At the PET-MAD, on structures that it relaxed and DFT didn't level, BaCuGeN(001) (P4/nmm) (remark: on (001), nearest to N) shows an activation energy for NH3* dissociation (ML potential energies and geometries) of 0.38 eV and a MLIP transition-state energy for NH3 dissociation on MLIP-relaxed structures of -0.04 eV.